pristine tantalum (110) substrate, W atom (in C5O5W; bonded to 5 C, and to 2 Ta of the surface) of reacted W(CO)6 (split into C5O5W (on Ta) and CO (on Ta)), θ = 0.81 nm⁻² by PBEsol ΔSCF on r²SCAN+rVV10 geometries (remark: its lab check passed, but had no case like this; its calibration, in a metal, may not carry over; other products may be lower; less sure for a transition metal in a compound) → EB(W 4f7/2) (EF = 0, calibrated to one experimental line) 31.22 eV
NiCl2 adsorbed on the mixed aluminum/nickel-terminated (110) face of NiAl already covered with 3.2 CH3CH(CH2)CH3 species per square nanometer, lateral cell area: 0.94 nm² by optB88-vdW//rev-vdW-DF2 (remark: the same calculation in rev-vdW-DF2 missed its lab check on clean surfaces; it may split as it lands) → adsorption energy, with more negative values meaning stronger binding -3.17 eV, change in adsorption energy relative to the clean surface (positive = weaker binding) -0.08 eV
monoclinic HfO2 (space group P2_1/c), Vac_{Hf}–Li_{i} pair, charge -1, atom: Li with 5 O at 1.94 to 2.30 Å, part of the defect by PBEsol ΔSCF on r²SCAN geometries (remark: such values missed their lab check, which had only other elements) → Li 1s core-level shift with respect to Li_Hf in the -3 charge state 0.48 eV
the gas-phase dissociative electron attachment e⁻ + PtHMe(cod) → PtH(cod) + CH3⁻, cod: 1,5-cyclooctadiene by PBE0-D3(BJ)//ωB97X-D3(BJ) (remark: not checked against measurements) → thermodynamic threshold (T = 0 K) 3.11 eV
beta-Ga2O3, N_{O}–S_{O} pair, charge -1, on the O site with 4 Ga at 1.87 to 2.07 Å and the O site with 3 Ga at 1.84 to 1.94 Å, atom: Ga with 4 O at 1.96 to 2.08 Å, 1 N at 1.99 Å and 1 S at 2.31 Å, 2.0 Å from the defect by r²SCAN ΔSCF (remark: such values missed their lab check, which had only other elements) → Ga 2p core-level shift relative to the same site in the perfect crystal -0.82 eV, Ga 2p BE shift referenced to the mean over Ga sites in the pristine host -0.87 eV, initial-state Ga 2p binding-energy shift with respect to the corresponding site in the pristine crystal -0.53 eV, screening contribution to the Ga 2p binding-energy shift with respect to the corresponding site in the pristine crystal -0.29 eV
reaction SiH(SiH3)2-SiH3 + H2O (Si-Si cleavage, aqueous, Si cluster model), associative reaction in pure water with 6 more waters included explicitly by ωB97M-V/C-PCM//B3LYP-D4 (remark: this method missed its lab check) → free energy of the pre-reaction complex with respect to the isolated reactants at 25 °C 29.7 kJ/mol, ΔG(INT) vs. separated reactants (adduct, 25 °C) 116.4 kJ/mol, ΔG(separated reactants → TS2) at 25 °C (H transfer with Si–Si bond breaking) 149.9 kJ/mol, ΔG of the product complex vs. separated reactants (25 °C) -27.9 kJ/mol
bare θ-TaN(0001), ending in Ta, C atom (in C3H7O; bonded to H, O and 2 C) of reacted iPrOH (split into C3H7O (on Ta) and H (on Ta)), θ = 1.12 nm⁻² by PBEsol ΔSCF on r²SCAN+rVV10 geometries (remark: not checked against measurements; the surface is metastable, as it has a lower form; other products may be lower) → core-level C 1s binding-energy shift (relative to C bonded to H, O and 2 C in gaseous iPrOH, after adding the adsorbate-free surface's work function) -0.60 eV
Pca2₁ ZrO2 with 6.25% Pr on cation sites, compensated by vacancies on 1.56% of O sites, stress-free, one Zr30Pr2O63 SQS, most favourable unconstrained ferroelectric reversal path identified in a cell of 32 f.u. by DFT (r2SCAN) (remark: not checked against measurements) → ΔEsw (switching barrier) 28.1 meV per formula unit
an O vacancy near the interface of GeO2 on Ge(110), 3.3 Å into the amorphous GeO2 from interface 1, at a site bonded to 2 Ge by HISS (remark: one site in one model; shallow levels aren't counted) → Fermi-level-independent charge state within the band gap of Ge 0.00 e
the reaction Mo(CH2CHCH2)Cp(CO)2* → Mo(CH2CCH2)Cp(CO)2* + H* on Mo(321) precovered with 1.8 CH2CHCH2 per nm², 1.67 nm² cell by RPBE//rev-vdW-DF2 (remark: the layer rearranges into a higher form than its reference, and a lower one may exist; the search may have missed a lower arrangement of the layer; the clean surface was searched harder than the layer; it binds differently on the clean surface) → ETS(covered) − ETS(clean), both relative to the gas phase 2.10 eV
an extra Mo atom in amorphous As2Se3, charge 0, mean over cells' lowest sites by DFT (r2SCAN) (remark: a learned potential made the glass; the guest binds to a flaw of the glass in some cells) → QB(Mo) 1.12 e, total magnetisation 0.0 μB
As_W in free-standing monolayer 2H-WSe2 by r²SCAN+rVV10 (remark: such values missed their lab check) → transition level ε(1+/0) measured from the VBM 0.00 eV, transition level ε(1+/0) measured down from the CBM 1.70 eV, position of the +1/0 defect transition level relative to E_vac -5.34 eV, transition level ε(0/1-) measured from the VBM 0.93 eV, transition level ε(0/1-) measured down from the CBM 0.77 eV, position of the 0/-1 defect transition level relative to E_vac -4.41 eV
amorphous Ga-Zn-O with Ga:Zn = 1:2, 24 Ga atoms, undefected host, quenched structure no. 6 by DFT (r2SCAN) (remark: such values missed their lab check; a learned potential made the glass) → average magnitude of the ⁷¹Ga quadrupole coupling constant C_Q over all Ga atoms 15.7 MHz, ⁷¹Ga QCC C_Q (mean magnitude over the 20 atoms with oxygen coordination number 4) 15.3 MHz, ⁷¹Ga QCC C_Q (mean magnitude over the 4 atoms with oxygen coordination number 5) 17.3 MHz
SiH3CH3 on tetragonal MoSi2(112), Si-terminated, precovered with CO (9.7 nm⁻²), lateral cell area: 1.24 nm² by r²SCAN+rVV10//rev-vdW-DF2 (remark: the same calculation in rev-vdW-DF2 missed its lab check on clean surfaces; the surface itself rearranges; the layer rearranges into a lower form than its reference; an adsorbed state may be short-lived; the layer has a lower arrangement that the search missed; may include a further rebuilding of the surface) → adsorption energy, with more negative values meaning stronger binding -0.54 eV, change in adsorption energy relative to the clean surface (positive = weaker binding) -0.22 eV
non-crystalline SiO2 with F, in reconstructed form, one impact of a neutral 25 eV H atom, perpendicular impact on a slab at 0 K, lateral offsets of 0.56 Å from F lying 1.4 Å below the uppermost host atom and 0.92 Å from Si lying 2.3 Å below it, depth negative above that atom by r²SCAN molecular dynamics (remark: one trajectory, not a mean; a learned potential made the glass) → potential energy change at 68.4 fs 6.78 eV
C-type Y2O3, Cl_{O}, charge 0, spin 1/2, about C1 symmetry, nucleus: O with 4 Y at 2.23 to 2.29 Å, 3.87 Å from the atom with the most spin by r²SCAN on HSE06 geometries → CQ(¹⁷O) -0.64 MHz, Voronoi spin population of the atom 0.049 electrons
amorphous In-Ga-Zn oxide (In:Ga:Zn = 3:1:2), O atom (bonded to 1 In, 1 Ga and 2 Zn; 2.70 Å from the defect) at interstitial H (charge -1; as a hydroxyl; nearest metals Ga at 2.3 Å, Zn at 2.5 Å, In at 2.6 Å, In at 2.8 Å and Zn at 2.8 Å) by DFT (r2SCAN) (remark: not checked against measurements; a learned potential made the glass; it may ionize in a larger cell; metals trap two of the electrons, and in HSE06 such forms are almost never as stable as charge +1; without the cell's charged background, about 0.2 eV higher per unit of positive charge; with the core hole its sign may differ) → O 1s BE shift (initial state only) vs. mean O BE of the defect-free film 0.58 eV, initial-state O 1s core-level binding energy shift relative to the same atom in the defect-free structure -0.01 eV
amorphous In-Ga-O with In:Ga = 1:5, Ga atom (bonded to 4 O; to 5 O without the defect; 3.10 Å from the defect) at interstitial H (charge -1; as a hydroxyl; nearest metals Ga at 2.3 Å, Ga at 2.6 Å, In at 2.7 Å, Ga at 2.8 Å and Ga at 3.1 Å) by DFT (r2SCAN) (remark: such values missed their lab check; a learned potential made the glass; metals trap two of the electrons, and in HSE06 such forms are almost never as stable as charge +1) → ⁷¹Ga C_Q 18.1 MHz, electric field gradient asymmetry parameter 0.53
SiH(OSiH3)(SiH3)-SiH3 cluster model of Si native oxide with its Si-Si bond oxidized by H2O2 and HCl in aqueous solution, +3 explicit H2O, [etchant] = 1 mol/L, preassociated, alternative to the lowest path, stepwise oxidation by ωB97M-V/SMD//B3LYP-D4 (remark: this method missed its lab check) → Gibbs energy of activation at 25 °C taken as the largest increase from the reactants or any preceding minimum 127.2 kJ/mol
Ga-doped (10-12)[1-210] symmetric tilt GB in hcp Ru, A = 0.69 nm² per solute by DFT (r2SCAN) (remark: only its sign was checked against measurements) → Rice-Wang strengthening energy per solute atom (positive = strengthening, negative = embrittling), solute left at its as-cleaved site -0.55 eV, ΔW_sep (solute at its as-cleaved surface site) -0.13 J m-2
8-formula-unit BaTiO3 perovskite supercell with 4 Pb substituted for Ba, space group P42mc, single quasi-random configuration, relaxed stress-free cell by DD-PBE0 on r²SCAN+rVV10 geometries (remark: not checked against measurements) → theoretical E_gap 3.14 eV
Ge (space group Fd-3m), ordered substitutional alloy with Se occupying 1/16 of the Ge sites, electrically neutral F-43m cell of Ge15Se, shear loading along [11-2] on (111), fully relaxed apart from the imposed shear by DFT (r2SCAN) (remark: past the peak, where the crystal may have given way) → deformation energy (36.8% strain in shear) 155.5 meV per atom
adsorbate-free rutile-type TiO2(110), reaction Ti* + SnCl4(g) → [1 Sn in Ti's place]* + TiCl4(g) at a top Ti atom (originally bonded to 5 O), A = 1.15 nm² per surface cell by RPBE//r²SCAN+rVV10 (remark: not checked against measurements; sensitive to the slab's thickness) → ΔE_conv 1.44 eV
Co (space group P63/mmc), free-standing 1.84 nm thick (11-20) film, 15 atomic layers by r²SCAN on rescaled PBEsol geometries (remark: a lower magnetic state may have been missed) → N(EF) 0.797 states/(eV atom)